Calculated properties

- tetragonal CH4N2Se (P4/nmm), external pressure of 2 GPa: r²SCAN+D3(BJ) (remark: doubtful) hole mass (harmonic mean over directions) 1.669 m_e
- orthorhombic LaTaO4 (Pbca), ε_biax = +1.2% in the (001) plane: r²SCAN+SOC hole mass (harmonic mean over directions) 0.914 m_e, energy relative to the unstrained cell 3.793 meV/atom, mean in-plane stress, positive in tension 3.514 GPa
- cubic SrCaY4O8 (F-43m): DFT-PBEsol hole mass (harmonic mean over directions) 1.551 m_e
- Li2MoS4 (I-42m): optPBE-vdW hole mass (harmonic mean over directions) 1.567 m_e
- 1T-PtS2: r²SCAN+D3(BJ) (remark: doubtful) hole mass (harmonic mean over directions) 1.199 m_e
- tetragonal CO2 (P42/mnm), external pressure of 0.5 GPa: PBEsol+D3 (remark: doubtful) hole mass (harmonic mean over directions) 3.116 m_e
- AgCdCO3H (P-6m2): DFT-PBEsol (remark: doubtful) hole mass (harmonic mean over directions) 2.901 m_e
- RbKHfCl6 (I-4): DFT-PBEsol (remark: doubtful) hole mass (harmonic mean over directions) 2.158 m_e